Calculated properties

Task: estimate the r2SCAN with semicore states result for a Ga atom (bonded to 5 O at 1.91 to 2.09 Å) in amorphous Ga2O3 (a-Ga2O3) (defect-free, quenched sample 1) (remark: such values missed their lab check; a learned potential made the glass).
Answer: ⁷¹Ga quadrupole coupling C_Q (eQV_zz/h) -20.1 MHz

Q: What does RPBE//rev-vdW-DF2 give for the reaction Ti(CH3)2(Cp)* → Ti(CH3)(Cp)* + CH3* on Si-terminated C49-TiSi2(021) (axes a < c < b) (remark: this method puts whole depositions too far uphill)?
A: The ΔrE for separately adsorbed species is -1.14 eV.

Task: estimate the r2SCAN-D4/SMD//B3LYP-D4 with 12 explicit outer waters result for the acid dissociation [V(OH)2(H2O)4]⁺ ⇌ [V(OH)3(H2O)3] + H⁺ in water (remark: the same calculation in ωB97M-V/SMD missed its lab check; the method's mean absolute error on like measurements is 2.6 log units).
Answer: pKa value at 25 °C 4.4

Q: What does RPBE + transition-state theory with r2SCAN vibrations give for interstitial Co in cubic CoSi (#198) (remark: the same calculation in r2SCAN missed its lab check on diffusion in compounds)?
A: The log10 Dd (Dd in cm²/s, diffusivity of the defect itself, T = 300 °C) is -12.3.

Task: estimate the scalar-relativistic r2SCAN result for the sulfur–nickel neutral-atom pair in isolation (lowest electronic state found).
Answer: energy of the highest occupied orbital at an internuclear distance of 0.2 Å -4.17 eV, energy of the highest occupied orbital at an internuclear distance of 0.25 Å -5.08 eV, energy of the highest occupied orbital at an internuclear distance of 0.3 Å -2.59 eV, energy of the highest occupied orbital at an internuclear distance of 0.35 Å -2.93 eV, energy of the highest occupied orbital at an internuclear distance of 0.4 Å -5.66 eV and energy of the highest occupied orbital at an internuclear distance of 0.45 Å -5.75 eV

Task: estimate the r2SCAN-D4//ωB97X-D3(BJ) result for the gas-phase dissociative ionization e⁻ + TaCl5(PMe3) → TaCl5 + PMe3⁺ + 2 e⁻ (remark: not checked against measurements).
Answer: 0 K thermochemical limit for the reaction 8.88 eV

Task: estimate the harmonic transition-state theory on r2SCAN+rVV10//rev-vdW-DF2 result for the reaction Ru(EtCp)(dmpd)* + O* → Ru(EtCp)* + CH3C(CH2)CHC(CH2)(CH3)O* on Ru(10-15) (dmpd: 2,4-dimethylpentadienyl) (remark: the same calculation in rev-vdW-DF2 missed its lab check on barriers; the saddle is only one stage's, and another may be higher; a lower path, on which other bonds change too, may exist; the barrier may be far too high, as the path may not begin at the reactant's lowest pose; DFT didn't follow the whole path).
Answer: 200 °C forward rate constant per site at unit coverages, log10(k/s⁻¹) -25.2, 300 °C forward rate constant per site at unit coverages, log10(k/s⁻¹) -18.6, 400 °C forward rate constant per site at unit coverages, log10(k/s⁻¹) -14.0 and log10 of the site-normalized backward rate constant in s⁻¹ at unit coverages, 300 °C -24.1

Q: What does PBEsol ΔSCF on r2SCAN+rVV10 geometries give for a surface Hf atom (bonded to 7 O; 1.6 Å below the adsorbate-free surface's top heavy atom) beside intact adsorbed NMe3 on surface-hydroxylated m-HfO2(-111) (2.3 OH_t and 2.3 OH_br per nm²) (coverage 0.76 per nm²) (remark: its lab check passed, but had no case like this; its calibration, in a metal, may not carry over; less sure for a transition metal in a compound)?
A: The Hf 4f7/2 binding energy (referenced to the vacuum level of the adsorbate-free surface, calibrated to one measured line) is 21.26 eV.

Q: What does HSE06 on r2SCAN geometries give for an In atom (with a share of the trapped electrons; neighbours O at 2.15, 2.16, 2.27, 2.34 and 2.37 Å; nearest metal Ga at 2.60 Å; 2.34 Å from the defect) at an O vacancy holding one H (charge -1; as H on metal; the missing O was bonded to 1 In, 1 Ga and 2 Zn; nearest metals Ga at 1.9 Å, Zn at 2.1 Å, In at 2.3 Å, Ga at 2.4 Å and Zn at 2.5 Å) in a-InGaZnO4 model prepared by cooling at 270 K/ps (remark: such values missed their lab check, which had only other elements; a learned potential made the glass; metals trap two of the electrons, and in HSE06 such forms are almost never as stable as charge +1)?
A: The C_Q(¹¹⁵In) is 272 MHz and the EFG asymmetry parameter η is 0.71.

Q: What does r2SCAN molecular dynamics give for one impact of a neutral 14.3 eV Xe atom on clean Pt(111) surface (incident at 45° from the normal, on a line that passes 1.08 Å from Pt at the top and 1.87 Å from Pt at the top, slab at 0 K, depths below the host's highest atom, negative above it) (remark: one trajectory, not a mean)?
A: The net potential-energy increase ΔEp after 90.7 fs is 6.01 eV, the net potential-energy increase ΔEp after 94.8 fs is 6.10 eV, the net potential-energy increase ΔEp after 133.6 fs is 3.90 eV, the net potential-energy increase ΔEp after 173.5 fs is 3.82 eV, the net potential-energy increase ΔEp after 232.6 fs is 4.15 eV and the net potential-energy increase ΔEp after 272.2 fs is 3.69 eV.

Q: What does r2SCAN meta-GGA give for an In atom (bonded to 4 O and 1 H; to 5 O without the defect; 2.17 Å from the defect) at an O vacancy holding one H (charge +1; as H on metal; the missing O was bonded to 4 In; nearest metals In at 2.1 Å, In at 2.2 Å, In at 2.6 Å, In at 3.0 Å and In at 3.5 Å) in amorphous In-Zn oxide (In:Zn = 2:1) (remark: such values missed their lab check, which had only other elements; a learned potential made the glass)?
A: The C_Q(¹¹⁵In) is 149 MHz and the EFG asymmetry parameter η is 0.89.

Q: What does r2SCAN+rVV10 give for wurtzite-structure AlN containing 4.17 at.% strontium and 4.17 at.% hafnium relative to total cations (stress-free, one quasi-random Al44Sr2Hf2N48 cell)?
A: The volume per cation is 21.73 Å^3, the ratio of lattice constants c/a is 1.589 and the mean dimensionless internal parameter, u is 0.3841.